compound & symmetry & theory & energy of formation [eV per atom] \\
\hline
ZnCuAgY & F-43m, No. 216 & DFT (LDA) & -0.20 \\